Computed values

Formula	Symmetry	Case	Method	Remark	Result
Ti5CuSb2	I4/mcm	Hf substituting for Ti (6-fold site), 10% Hf	DFT (r2SCAN)	-	lattice constant a 10.44 Å; lattice constant c 5.195 Å; mean distance from the doped site to its 6 nearest neighbours 2.744 Å; change in volume per atom 2.204 %
RuCuAl4	-	(100)-oriented slab, about 12 Å thick, with In for the outermost Al	DFT (r2SCAN)	-	calculated band gap 0.00 eV
CaFePC	P4/nmm	-	r2SCAN+rVV10	-	volume 14.5 Å³ per atom
LaCo2Zn5	-	(010)-oriented slab, about 7 Å thick (on the ordered crystal's own axes), with Ag for the outermost Zn	HSEsol	-	work function 4.01 eV
CrSeI	Pmmn	isolated sheet, 2 layers	DFT (r2SCAN)	-	electron affinity 5.41 eV
AsSeCl	P3m1	sheet, 1 layer	mTASK	doubtful	ionization potential 5.67 eV
Y3Sn7	Cmmm	-	PET-OMAD-S (machine-learned potential)	-	energy of formation -0.64 eV per atom
BaTeSe	Imm2	(010) slab, 11.0 Å film	DFT (PBEsol)	-	density of states within about 0.2 eV of the Fermi level 0.398 states/eV per atom
Ti3WRu2	P4/mmm	(110) surface, 8.7 Å film	DFT (PBEsol)	-	density of states within about 0.2 eV of the Fermi level 1.038 states/eV per atom
In8P3As2Sb3	Cm	C at the P position (site 1 of 3), 1 in 9	DFT (PBEsol)	doubtful	substitution energy 3.02 eV
Cs4MgAs2	R-3m	-	GW (G0W0 from r2SCAN)	-	calculated band gap 1.32 eV
In2Sb4O8BrCl	I4/mmm	-	revTPSS	-	hole mass (harmonic mean over directions) 0.682 m_e